DFT results

Compound; Symmetry; System; Method; Result; experimental value
GaAl4As5; I-4; (100) surface, 13.5 Å film; HSE06 hybrid DFT; ionization potential (IP) 5.30 eV; -
t-HfO2; -; (100) surface, 7.1 Å film; r2SCAN meta-GGA; calculated smallest valence-to-conduction band gap at the same k-point 4.402 eV; bulk HfO2 (phase not stated): smallest direct gap = 5.9 eV